HSE06 on r²SCAN geometries run on a-In–Ga–Zn–O with cation ratio In:Ga:Zn = 1:2:1, O atom (bonded to 1 In, 1 Ga and 1 Zn; 3.54 Å from the defect) at an O vacancy (charge +2; the missing O was bonded to 2 In, 1 Ga and 1 Zn; nearest metals In at 2.3 Å, In at 2.5 Å, Ga at 2.5 Å, Zn at 2.5 Å and In at 3.3 Å) (remark: such values missed their lab check; a learned potential made the glass) finished: quadrupole coupling C_Q of ¹⁷O = 3.63 MHz